(100) tetragonal Zr₈Au surface (I4/mmm), 14.3-Å-thick slab | PET-OMAD-S (machine-learned potential) | surface energy 1.83 J/m2
(100) orthorhombic BaPd₂Al surface (Pmmn), 8.6-Å-thick slab | r²SCAN | surface energy 0.94 J/m2
(101̄0) trigonal Y₂Cu₆Al surface (P3̄m1), 13.9-Å-thick slab | PET-OMat-S (machine-learned potential) | surface energy 1.16 J/m2
(101̄0) hexagonal Nb₂PdAl₃ surface (P6₃/mmc), 4.5-Å-thick slab | r²SCAN | surface energy 2.19 J/m2